DFT results

## pyroxene-type BiGaO3, +2.4% axial strain in the [001] direction
PBEsol results
average ε∞: 5.274
long-wavelength index of refraction (isotropic average): 2.296

## ordered Mg0.6Zn0.4Se [I-4m2]
LDA results
average ε∞: 5.796
long-wavelength index of refraction (isotropic average): 2.408
optical birefringence (extraordinary minus ordinary): -0.039

## Al1 H4 Na1 [Cmcm]
PBEsol results
average ε∞: 3.025
long-wavelength index of refraction (isotropic average): 1.739

## As1 Ca2 Cd1 Sb1 [Cmc2_1]
r2SCAN results
remark: doubtful
average ε∞: 9.948
long-wavelength index of refraction (isotropic average): 3.154

## ordered AgAlSe1.5S0.5 [C2]
PBEsol results
remark: doubtful
average ε∞: 7.061
long-wavelength index of refraction (isotropic average): 2.657

## Zr4Rh4AsP3 [P-43m]
r2SCAN results
average ε∞: 14.89
long-wavelength index of refraction (isotropic average): 3.859
optical birefringence (extraordinary minus ordinary): 0.000

## Ga3 N7 Sc4 [Immm]
PBEsol results
remark: doubtful
average ε∞: 9.439
lattice thermal conductivity (κxx + κyy + κzz)/3 at room temperature: 4.415 W/(m·K)
isotropic average of the lattice thermal conductivity tensor at room temperature in the absence of isotopic disorder: 4.423 W/(m·K)
long-wavelength index of refraction (isotropic average): 3.072

## In2 S1 Te2 [Cm]
PBEsol results
remark: doubtful
average ε∞: 9.576
long-wavelength index of refraction (isotropic average): 3.095

## Ge1 K1 P1 [P6_3mc]
PBEsol results
remark: doubtful
average ε∞: 9.481
long-wavelength index of refraction (isotropic average): 3.079

## Ba1 Na2 Si1 Te4 [I-42m], lattice fixed to that of Na2BaSiSe4
r2SCAN results
remark: doubtful
average ε∞: 6.457
long-wavelength index of refraction (isotropic average): 2.541

## Br3 I2 Nb1 Rb2 Se1 [Fmm2]
r2SCAN results
remark: doubtful
average ε∞: 4.243
long-wavelength index of refraction (isotropic average): 2.060

## Li2MgGeSe3S [P1]
r2SCAN results
average ε∞: 4.644
long-wavelength index of refraction (isotropic average): 2.155

## La3AlS6 [P3m1]
PBEsol results
remark: doubtful
average ε∞: 9.151
long-wavelength index of refraction (isotropic average): 3.025

## Cs1 I5 In2 K2 [C2/m]
PBEsol results
average ε∞: 4.285
long-wavelength index of refraction (isotropic average): 2.070

## Ag1 Li1 S1 [Cmme]
r2SCAN results
average ε∞: 5.228
long-wavelength index of refraction (isotropic average): 2.286

## Ca2 La1 Nb1 O6 [C2/m]
SG4 results
average ε∞: 4.726
long-wavelength index of refraction (isotropic average): 2.174

## ordered ZnTe0.25Se0.75 [P-43m]
PBEsol results
remark: doubtful
average ε∞: 7.984
lattice thermal conductivity (κxx + κyy + κzz)/3 at room temperature: 12.88 W/(m·K)
isotropic average of the lattice thermal conductivity tensor at room temperature in the absence of isotopic disorder: 13.40 W/(m·K)
long-wavelength index of refraction (isotropic average): 2.826

## Ga3 Hg3 I3 Se1 Te2 [P31m]
PBEsol+D4 results
remark: doubtful
average ε∞: 9.306
long-wavelength index of refraction (isotropic average): 3.051

## Br4 Na2 Sr1 [C2/m]
r²SCAN+D3(BJ)-ATM results
average ε∞: 2.731
long-wavelength index of refraction (isotropic average): 1.653

## ordered In0.2Ga0.4Al0.4As [Cm]
PBEsol results
remark: doubtful
average ε∞: 12.20
long-wavelength index of refraction (isotropic average): 3.492

## As1 Be1 Ge1 P1 [I2_12_12_1]
PBEsol results
remark: doubtful
average ε∞: 11.87
long-wavelength index of refraction (isotropic average): 3.445

## ordered MoSSe0.5Te0.5 [Cm]
SG4 results
average ε∞: 14.34
long-wavelength index of refraction (isotropic average): 3.787

## As1 Bi1 O1 Sr4 [I4mm], lattice fixed to that of Sr4PBiO
PBEsol results
remark: doubtful
average ε∞: 8.924
long-wavelength index of refraction (isotropic average): 2.987

## ordered Ca0.8Sr0.2O [I4/m]
SOGGA results
average ε∞: 3.896
long-wavelength index of refraction (isotropic average): 1.974
optical birefringence (extraordinary minus ordinary): -0.001